Calculated properties

Formula; Symmetry; Case; Functional; Remark; Surface formation energy [J/m^2]
orthorhombic Ag2HgSI2(100) slab; Cmc2_1, No. 36; 6.8 Å thick; PBEsol; -; 0.15
HfZr4N; P-1; (110) surface, 11.1 Å film; PBEsol; -; 1.95
RbAg2Cl3; Immm; (010) surface, 8.2 Å film; PBEsol; -; 0.18
tetragonal NaBTiO4(100) slab; I-4, No. 82; 12.3 Å thick; BLYP; doubtful: it includes the strain energy of another functional's geometry; 1.72
orthorhombic La3Mn2N5(100) slab; Immm, No. 71; 3.6 Å thick; PET-OMat-S (machine-learned potential); not the ground state; 0.82
LaCoC; P21/c; (010) surface, 9.4 Å film; HSE06; doubtful: it includes the strain energy of another functional's geometry; 1.20
tetragonal CaCuSn(100) slab; P4/nmm, No. 129; 8.9 Å thick; PET-OMat-S (machine-learned potential); -; 0.74
tetragonal MnAgZn(110) slab; P4/nmm, No. 129; 7.9 Å thick; LDA; doubtful: it includes the strain energy of another functional's geometry; 1.88
RuNi2Cu; R3m; (11-20) surface, 6.4 Å film; PET-OMat-S (machine-learned potential); -; 2.22
monoclinic YScTe3(010) slab; P2_1/m, No. 11; 8.4 Å thick; HSE06; -; 0.51
tetragonal V3Ga2(100) slab; P4/mbm, No. 127; 9.8 Å thick; HISS; doubtful: it includes the strain energy of another functional's geometry; 2.71
tetragonal TiW2(001) slab; I4/mmm, No. 139; 14.2 Å thick; WC; doubtful: it includes the strain energy of another functional's geometry; 4.46
Heusler YAu2In(110) slab; Fm-3m, No. 225; 4.9 Å thick; HSE06; doubtful: it includes the strain energy of another functional's geometry; 0.96
CaIr2Zn4; I4/mmm; (101) surface, 4.1 Å film; HSE06; doubtful: it includes the strain energy of another functional's geometry; 1.29
tetragonal Al2BP2As(100) slab; I-4m2, No. 119; 5.5 Å thick; HSEsol; doubtful: it includes the strain energy of another functional's geometry; 1.08
rhombohedral PdAu2Zn2(0001) slab; R-3m, No. 166; 9.5 Å thick; PET-OMat-S (machine-learned potential); -; 0.88